{"formula": "orthorhombic Ti1 W5", "sg": "No. 65", "case": "(110) facet, terminated by half a layer of Ti over W", "xc": "r²SCAN", "γ_surf [J/m2]": 3.6}
{"formula": "rhombohedral Ba3 Ir1 O9 Ru2", "sg": "No. 166", "case": "(0001) facet, terminated by Ru over BaO₃", "xc": "r²SCAN", "WF [eV]": 4.1}
{"formula": "LiCa2C3H", "sg": "P4/mbm", "case": "B on C's site, site 2d at 0 0.5 0, in the growth that favours it most", "xc": "r2SCAN with HSE06 band edges", "remark": "further charges may be stable", "formation energy at the VBM for charge state 0 [eV]": 1.24, "formation energy at the VBM for charge state -1 [eV]": 1.33}
{"formula": "Ca4MgAu", "sg": "F-43m", "case": "(111) surface, ending in 3 Ca over Ca", "xc": "r²SCAN", "WF [eV]": 2.8}
{"formula": "SrAu2Al", "sg": "Pnma", "case": "(101) surface, ending in Sr over Au", "xc": "r²SCAN", "outward displacement of the outermost Sr atoms relative to the slab centre [Å]": -0.23}
{"formula": "zinc monoxide (ZnO)", "xc": "r²SCAN", "energy above hull (E_hull) [meV per atom]": 0.0, "cohesive energy (E_coh) [eV/atom]": 3.79, "density [g/cm^3]": 5.72, "measured": "cohesive energy 174 kcal/mol (four-coordinate structure), density 5.7 g/cm³ (hexagonal, 293 K)"}
{"formula": "orthorhombic B1 Co1 W1", "sg": "No. 62", "case": "(001) facet, terminated by Co over B", "xc": "r²SCAN", "outward displacement of the outermost Co atoms relative to the slab centre [Å]": -0.14}
{"formula": "orthorhombic As1 Ba2 Br1 Se3", "sg": "No. 62", "case": "oxygen-for-bromine substitution, at the chemical potential limit most favorable to the defect", "xc": "r2SCAN+rVV10 with HSE06 band edges", "remark": "further charges may be stable", "formation energy at the VBM for charge state +1 [eV]": 3.40, "formation energy at the VBM for charge state 0 [eV]": 2.62, "formation energy at the VBM for charge state -1 [eV]": 3.09}